Computed values

At the r²SCAN on r²SCAN+rVV10 geometries level, the reaction Ge-Se + NH3 → Ge-NH2 + H-Se of one molecule with one Ge-Se bond in amorphous GeSe2 network (breaking one 2.37 Å bond, chosen for its low saddle-point energy, between an attacked Ge with 4 Se ligands and a leaving Se linking 2 Ge at an angle of 101°) (remark: the same calculation in r2SCAN+rVV10 missed its lab check on reaction energies; a learned potential made the glass) shows a net reaction energy E_rxn (reference: molecule in vacuum and empty glass matrix, negative values favorable) of 0.45 eV.
At the r²SCAN ΔSCF on r²SCAN+rVV10 geometries level, an F atom (in F5W; bonded to W; F-W 1.83 Å; one of 3 alike) of the adsorbed product of the step WF6 → WF5* + F* on clean (10-10) surface of GaN (coverage = 1.01/nm2) (remark: not checked against measurements; the product may have lower forms) shows a F 1s BE shift, initial-state part (reference: F bonded to W in gas-phase WF6) of -0.96 eV.
At the TASK level, S-on-O substitution near the interface between an amorphous HfO2 overlayer and a MoS2 monolayer (site in the amorphous HfO2 film, 1.4 Å off interface 2, CN = 4 (Hf)) (remark: one site in one model; one charge is only metastable; includes a wider rearrangement of the stack; not converged with the cell's size; the same calculation in HSE06 missed its lab check) shows an energy separation from the monolayer MoS2 VBM up to the (+2/+1) transition level of 1.94 eV.
At the PBEsol on HSE06 geometries level, a pair made of Lu incorporated on the Hf sublattice and In incorporated on the Hf sublattice (LuHf–InHf) in monoclinic HfO2 (charge -1, spin 1/2, about C1 symmetry, nucleus: O with 1 Hf at 2.10 Å, 1 Lu at 2.23 Å and 1 In at 2.28 Å, with the most spin) (remark: this charge is never the stable one) shows a ¹⁷O A_iso of -18.6 MHz, an electron–nuclear dipolar coupling constant T for ¹⁷O (A∥ = A_iso + 2T) of -77.7 MHz, a nuclear quadrupole coupling constant of ¹⁷O of -8.63 MHz and a net spin within the atom's Voronoi cell of 0.535 electrons.
According to RPBE, Pb substituting for Cu at the Σ9 (221)[1-10] symmetric tilt grain boundary in fcc Cu (one Pb atom per 0.39 nm² of boundary, pulled along its normal at 0 K with the lateral lattice held, 80-site bicrystal 5.1 Å across at its narrowest with boundaries 12 Å apart) (remark: not checked against measurements; a rearranged structure's, as it gave way in part first, so it may depend much on the loading steps; usually a few % past an instability) has an ideal tensile strength σ_max (peak normal stress) of 8.4 GPa.
At the one-shot HSE06 on r²SCAN+rVV10 orbitals and geometries level, a substrate-free HfO2 film 6 cation layers thick, cut parallel to the (-111) plane of the monoclinic P21/c crystal (with 2 H2O taken up on each face, doped with 1 Ti for Hf per 44 Å² cell, dopants in the outermost cation layer) (remark: not checked against measurements) shows a dissolution energy of rutile TiO2 with displaced host cations forming monoclinic HfO2 of 0.264 eV per Ti.
According to RPBE, a lone Zn adatom on stepped Ti(0001) at the B step (triangular microfacet) (remark: the same calculation in r2SCAN+rVV10 missed its lab check on metal adatoms) has an energy change on adsorbing a free atom at the step's foot (negative if bound) of -1.455 eV.
According to RPBE//rev-vdW-DF2, C2 adsorbed on Rh(211) precovered with 3.7 CHC per nm² (1.07 nm² cell) (remark: the same calculation in rev-vdW-DF2 missed its lab check on clean surfaces) has a formation energy referenced to gas-phase CH4 and H2 of 4.31 eV and a change in adsorbate binding energy from the clean surface (positive = weakened, negative = strengthened) of 1.12 eV.
At the r2SCAN meta-GGA level, a pair made of N incorporated on the O sublattice and Al incorporated on the La sublattice (NO–AlLa) in A-type La2O3 (charge +4, at a 4-fold site of O, C1 symmetry, local vibrational mode: the 3rd highest of 6, mainly a stretch of O-Al) shows a KE(defect Al)/KE(mode) of 0.44, a modal KE fraction (O neighbour, 1.75 Å from defect Al) of 0.42, a modal KE fraction (O neighbour, 1.77 Å from defect Al) of 0.11 and a vibration angle of the defect's Al atom with respect to the c-axis of 78 deg.
At the r2SCAN meta-GGA level, a Ga atom (bonded to 4 O; 3.44 Å from the defect) at interstitial H (charge -1; as a hydroxyl; nearest metals Ga at 2.6 Å, In at 2.7 Å, Ga at 2.8 Å, Ga at 3.1 Å and Ga at 3.2 Å) in amorphous In-Ga oxide (In:Ga = 1:5) (remark: such values missed their lab check; a learned potential made the glass; metals trap two of the electrons, and in HSE06 such forms are almost never as stable as charge +1; includes a lasting rearrangement of the glass; the sign means little, as η is near 1) shows a ⁷¹Ga quadrupolar coupling constant C_Q of -11.8 MHz and a quadrupolar asymmetry of 0.96.
At the HSE06 on r²SCAN+rVV10 geometries level, monoclinic (P21/c) HfO2 with Nd on 6.25% of the cation sites and compensating vacancies on 1.56% of the O sites (clamped to the polar phase's (001) plane at -2% biaxial strain, in its own lowest orientation, one quasi-random Hf30Nd2O63 cell) (remark: not checked against measurements; 4f levels left out) shows a HOMO energy relative to the polar Pca2_1 film, anion-aligned of -0.10 eV and an anion-aligned conduction band edge, with the polar Pca21 film's conduction band edge as zero of 0.05 eV.
At the LAK on r²SCAN geometries level, W_Ge-doped rutile-type GeO2 (P42/mnm) at 6.25% Ge-site occupancy (2.2×10^21 cm^-3) (neutral dopants repeated periodically, r2SCAN lattice constants of the undoped host, site symmetry mmm (D2h), SOC neglected) (remark: not checked against measurements; another form is close in energy, and other methods may prefer it) shows a mean energy of the majority-spin W d level in the conduction band above the valence band edge of 3.96 eV, a bottom of the majority-spin W d level in the conduction band, above the valence band edge of 3.91 eV, an E_top(majority-spin W d, CB) − E_VBM of 4.00 eV, a majority-spin CB W d level occupation of 0.0 % and a W-projected weight of the spin-majority W d states in the conduction band of 78 %.
At the PBE0-D3(BJ)/SMD//B3LYP-D4 with 12 explicit outer waters level, the addition of one C2H3O2⁻ ligand to [Ce(C2H3O2)2(H2O)6]⁺ in water to form neutral [Ce(C2H3O2)3(H2O)4] with loss of 2 H2O (ligand, in any protonation state: acetate) (remark: the same calculation in ωB97M-V/SMD missed its lab check; the method's mean absolute error on like measurements is 3.3 log units) shows a base-10 logarithm of the binding constant K at 25 °C of 0.4.
At the r²SCAN+rVV10 level, a shorted capacitor of polar (Pca21) ZrO2 (001) between Mo(110) electrodes (8 cation planes thick, bcc Mo strained to fit the film, abrupt single-domain model, polarization counted from cubic fluorite, with 1/2 O added and 1/2 H added for each outermost cation at its top interface, polarized toward the top interface, planes counted from the interface that the polarization points away from) (remark: not checked against measurements) shows an out-of-plane polar cation–anion displacement in cation layer 2 of 0.27 Å, an out-of-plane polar cation–anion displacement in cation layer 3 of 0.28 Å, an out-of-plane polar cation–anion displacement in cation layer 4 of 0.28 Å, an out-of-plane polar cation–anion displacement in cation layer 5 of 0.28 Å, an out-of-plane polar cation–anion displacement in cation layer 6 of 0.28 Å and an out-of-plane polar cation–anion displacement in cation layer 7 of 0.29 Å.
At the r²SCAN+rVV10 level, a shorted capacitor of tetragonal (P4mm) PbTiO3 (001) between Co-ended CoAl(001) electrodes (16 cation planes thick, ending in TiO2 below and PbO above, CsCl-type CoAl strained to fit the film, abrupt single-domain model, polarized toward the top interface) (remark: not checked against measurements) shows an out-of-plane lattice strain in the center of the film relative to bulk under the same in-plane strain of -2.1 % and a mean bulk cation–anion polar displacement along the out-of-plane direction of 0.41 Å.
At the harmonic transition-state theory on RPBE//rev-vdW-DF2 level, the reaction MoO2(acac)2* → MoO2(CH3C(O)CC(CH3)O)(acac)* + H* on Mo(110) precovered with 24.0 B per nm² (1.75 nm² cell, acac: acetylacetonate) (remark: the barrier may be too high, as the path starts above the reactants' lowest state; the search may have missed a lower arrangement of the layer; may be too fast, as any rise to the separated fragments isn't counted) shows a log10 γ at 300 °C, γ = reaction probability per gas-surface collision of -13.9.